DFT results

With r2SCAN+DMFT at 600 K, paramagnetic, with an assumed rate for phonons, we obtain for Mo2CrBa2KO9 in P-3m1, #164 (double counting: following, bands: r2scan, kelvin: 600) (remark: with mostly assumed scattering) an electrical resistivity ρ of the paramagnetic phase at 600 K from DMFT of 242 μΩ-cm and a thermopower S (DMFT, PM phase, 600 K) of -43 μV/K.
With r2SCAN+DMFT at 600 K with a fixed double counting, paramagnetic, with an assumed rate for phonons, we obtain for V4LaSr7O16 in P4mm, #99 (double counting: fixed, bands: r2scan, kelvin: 600) (remark: with mostly assumed scattering) an electrical resistivity ρ of the paramagnetic phase at 600 K from DMFT of 257 μΩ-cm.